First-principles data

Within DFT (PBEsol), SrMg₂Te₃ in P-3m1 is found to have a hole conductivity effective mass (directional harmonic mean) of 0.280 m_e.
LiCu₂InTiSe₄ in P-42m was studied in vdW-DF-cx (remark: doubtful), where its hole conductivity effective mass (directional harmonic mean) equals 0.825 m_e.
Within r2SCAN meta-GGA, SrGa2AsPO7 in R3 (remark: doubtful) is found to have a hole conductivity effective mass (directional harmonic mean) of 7.638 m_e.
Mg₃CdF₈ in Cmmm ((100) in-plane biaxial strain of -1.5%) was studied in DFT (PBEsol) (remark: doubtful), where its hole conductivity effective mass (directional harmonic mean) equals 1.544 m_e.
Within LAK, SrLa₂SnO₆ in R-3 is found to have a hole conductivity effective mass (directional harmonic mean) of 1.268 m_e.
Mg5ZnS2Te4 in P3m1 was studied in DFT (PBEsol), where its hole conductivity effective mass (directional harmonic mean) equals 0.459 m_e, its polycrystalline shear modulus in the Voigt-Reuss-Hill approximation equals 14.30 GPa, its polycrystalline Young's modulus (Hill) equals 38.63 GPa, its C11 equals 67.27 GPa and its C12 equals 32.09 GPa.
Within HSE12, C₉H₃Cl₂NO₂S in C2/c (remark: doubtful) is found to have a hole conductivity effective mass (directional harmonic mean) of 4.945 m_e.
Within r²SCAN+D3(BJ), SnO in Cmce is found to have a hole conductivity effective mass (directional harmonic mean) of 0.743 m_e.
Within DFT-LDA, C₅H₁₀N₁₀S₂ in P-1 (remark: doubtful) is found to have a hole conductivity effective mass (directional harmonic mean) of 6.959 m_e.
Mg₃ZnSe₂Te₂ in Pmm2 was studied in WC (remark: doubtful), where its hole conductivity effective mass (directional harmonic mean) equals 0.358 m_e.
Within r2SCAN meta-GGA, CsAuSe₂ in P4/mbm (external pressure of 1 GPa) is found to have a hole conductivity effective mass (directional harmonic mean) of 1.012 m_e.
C₁₈H₂₄N₂O₄ in P-1 (external pressure of 1 GPa) was studied in r²SCAN+D3(BJ) (remark: doubtful), where its hole conductivity effective mass (directional harmonic mean) equals 1.438 m_e.